| crystal | space group | system | theory | remark | result |
|---|---|---|---|---|---|
| amorphous In-Ga-Zn-O (In:Ga:Zn = 1:4:1) | - | Ga atom (bonded to 4 O; 2.26 Å from the defect) at an O vacancy (charge +2; the missing O was bonded to 3 Ga; nearest metals Ga at 2.3 Å, Ga at 2.3 Å, Ga at 2.9 Å, Zn at 3.0 Å and Ga at 3.0 Å) | LAK on r2SCAN geometries | such values missed their lab check; a learned potential made the glass; includes a lasting rearrangement of the glass | quadrupole coupling C_Q of ⁷¹Ga 22.7 MHz |
| hexagonal vanadium aluminum carbide (V2AlC) | P63/mmc, No. 194 | Cl at a vacancy trap on the Al sublattice, Cl next to 3 V | r²SCAN | - | Bader charge of Cl -0.91 e; Bader volume of Cl 17.6 Å³ |
| amorphous In-Ga-Zn-O (In:Ga:Zn = 2:3:1) | - | Ga atom (bonded to 4 O; 2.55 Å from the defect) at interstitial H (charge -1; as a hydroxyl; nearest metals Zn at 2.3 Å, Ga at 2.5 Å, In at 2.7 Å, In at 3.0 Å and Ga at 3.1 Å) | r²SCAN | not checked against measurements; a learned potential made the glass; it may ionize in a larger cell; metals trap two of the electrons, and in HSE06 such forms are almost never as stable as charge +1; includes a lasting rearrangement of the glass; without the cell's charged background, about 0.2 eV higher per unit of positive charge; with the core hole its sign may differ | initial-state Ga 1s binding-energy shift (relative to its element's mean in the defect-free film) 0.14 eV; initial-state Ga 1s binding-energy shift (relative to the same atom without the defect) -0.09 eV |
| Zn-substituted rutile TiO2 with interstitial hydrogen (16-f.u. supercell, 1 Zn_Ti, 2 H_i) | - | lowest arrangement found, stress-free, space group P-1, the ideal rutile cell's axes a ≤ b | r2SCAN+rVV10 | this method missed its lab check; the rutile cell can't hold a distortion that may lower it; functionals disagree on whether it's polar; undoped rutile TiO2 comes out much too soft | soft-mode frequency along a 122 cm-1; soft-mode frequency along b 65 cm-1; soft-mode frequency along c 44 cm-1; soft-mode share of the ionic permittivity along a 0.13; soft-mode share of the ionic permittivity along b 0.28; soft-mode share of the ionic permittivity along c 0.50 |
| amorphous In-Ga-Zn-O (In:Ga:Zn = 10:1:1) | - | O atom (neighbours In at 2.05 Å (which has 5 O), In at 2.09 Å (6 O), In at 2.10 Å (4 O); 2.18 Å from the defect) at an O vacancy (charge +2; the missing O was bonded to 4 In; nearest metals In at 2.2 Å, In at 2.4 Å, In at 2.7 Å, In at 2.8 Å and In at 3.5 Å), 1 eV broadening, energy scale calibrated to ZnO's measured peak | r2SCAN with a full core hole | such values missed their lab check; a learned potential made the glass | peak energy of the O K-edge absorption (5th of 5 peaks) 546.9 eV |
| H interstitial in amorphous In-Ga-Zn-O (In:Ga:Zn = 2:1:1) | - | 171-atom sample no. 6 | HSE06 (relaxed in HSE06) + transition-state theory with r2SCAN prefactors | a learned potential made the glass; the activation energy is too high, to judge by measurements | log10 of the defect's diffusivity in cm²/s (charge +1, at 100 °C) -17.0; log10 of the defect's diffusivity in cm²/s (charge +1, at 200 °C) -13.7; log10 of the defect's diffusivity in cm²/s (charge +1, at 300 °C) -11.7; log10 of the defect's diffusivity in cm²/s (charge +1, at 400 °C) -10.2 |
| amorphous In-Ga-Zn-O (In:Ga:Zn = 5:1:6) | - | Zn atom (bonded to 4 O at 1.91 to 2.04 Å), defect-free, quenched sample 5 | HSE06 on r2SCAN geometries | such values missed their lab check; a learned potential made the glass | quadrupole coupling C_Q of ⁶⁷Zn 17.1 MHz |
| amorphous HfO2 on an amorphous Al2O3 substrate | - | O atom (bonded to 2 Hf at 1.93 to 1.96 Å with an angle of 151°; 4.8 Å from the defect's centre; 4.7 Å into the amorphous HfO2 from the interface) at an O vacancy (charge 0; 0.5 Å into the amorphous HfO2 from the interface) in a stack | HSE06 ΔSCF | atoms' shifts narrowly missed their lab check; one small model of the interface | core-level O 1s binding-energy shift (relative to the same atom without the defect) 0.16 eV |
| bare Pd(111) | - | ordered monolayer of the thiol C4H10S (R-SH → RS* + ½ H2, R = butyl), 5.09 molecules per nm², 1 per cell | rev-vdW-DF2 | not checked against measurements; r2SCAN+rVV10's magnetism here may be an artefact | reaction energy per molecule (from the uncoated surface and the gas, negative if favourable) -1.74 eV; reaction energy per area (from the uncoated surface and the gas, negative if favourable) -8.8 eV/nm²; work function of the uncoated surface 5.57 eV |
| MoS2 | - | recoiling S atom, 2H polytype, bonded to 3 Mo, 150-atom cell at 0 K, at r2SCAN+rVV10's lattice, kicked along [-0.11 -0.89 1 -0.55], 104° from pointing at a bonded neighbour, on a line that passes 1.1 Å from the S atom 4.7 Å ahead | r2SCAN molecular dynamics | - | farthest excursion of the struck atom (after a recoil of 6.91 eV) 1.92 Å; farthest excursion of the struck atom (after a recoil of 8.29 eV) 2.51 Å; farthest excursion of the struck atom (after a recoil of 9.95 eV) 2.85 Å; farthest excursion of the struck atom (after a recoil of 11.9 eV) 5.06 Å; farthest excursion of the struck atom (after a recoil of 13.1 eV) 4.82 Å; farthest excursion of the struck atom (after a recoil of 14.3 eV) 5.31 Å |
| H-passivated Si(100)-2×1 surface made up of H–Si–Si–H dimers | - | band of the antisymmetric C-H stretch of CH3 bonded to O (6 modes per cell) at the reacting site after the step Si-H* + Hf(OMe)4 → Si-Hf(OMe)3* + MeOH, 1.2 nm² cell | r2SCAN+rVV10 | not checked against measurements; the product may have lower forms | infrared intensity (per cell, field normal to the surface) 60 km/mol |
| corundum (aluminium oxide) | - | defect pair of Y substituting for Al and an O self-interstitial, charge +2, spin 1, about C1 symmetry, nucleus: Al with 6 O at 1.80 to 2.04 Å, 3.19 Å from the atom with the most spin | r2SCAN on HSE06 geometries | - | quadrupole coupling eQVzz/h of ²⁷Al -5.46 MHz; net spin on the atom (in its Voronoi cell) 0.012 electrons |
| pristine Ru(0001) | - | band of the antisymmetric deformation of CH3 bonded to N (the lower in wavenumber of 2 such; 2 modes per cell) at the reacting site after the step SiMe3* → SiMe2* + Me* (earlier: SiMe3(NMe2) dissociates at its bond to NMe2), 1.0 nm² cell | PBEsol | not checked against measurements; the product may have lower forms | infrared intensity (per cell, field normal to the surface) 0.3 km/mol |
| amorphous InGaO_x (In/Ga = 2/1) | - | In atom (bonded to 5 O; 3.27 Å from the defect) at an O vacancy holding two H (charge 0; as two H on metals; the missing O was bonded to 1 In and 2 Ga; nearest metals Ga at 2.0 Å, Ga at 2.1 Å, In at 2.4 Å, In at 2.9 Å and Ga at 3.6 Å) | r²SCAN | such values missed their lab check, which had only other elements; a learned potential made the glass | quadrupole coupling C_Q of ¹¹⁵In 206 MHz; field-gradient asymmetry η 0.58 |
| deposition of solid Mo from gaseous MoF6 and Al(CH3)3 by MoF6 + 2 Al(CH3)3 → Mo + 2 AlF3 + 3 C2H6, with all other species gaseous | - | - | r2SCAN+rVV10//rev-vdW-DF2 | this method missed its lab check, putting depositions too far uphill | electronic reaction energy -7.99 eV; reaction free energy with each gas at 1 bar (200 °C) -8.55 eV; reaction free energy with each gas at 1 bar (300 °C) -8.71 eV; reaction free energy with each gas at 1 bar (400 °C) -8.85 eV |
| cubic copper (Cu) | Fm-3m, No. 225 | pair of substitutional iridium (replacing copper) and interstitial oxygen atoms, 108-site supercell, 2.08 Å apart, sharing 4 host neighbours, O beside 5 Cu | PBEsol on rescaled r2SCAN geometries | not checked against measurements | binding energy (positive if they attract) -0.460 eV |